r2SCAN with semicore states gives an In atom (bonded to 5 O at 2.05 to 2.32 Å) in InGaZnO4 (amorphous) (defect-free, quenched sample 4) (remark: such values missed their lab check, which had only other elements; a learned potential made the glass) a ¹¹⁵In nuclear quadrupole coupling constant (C_Q) of 423 MHz.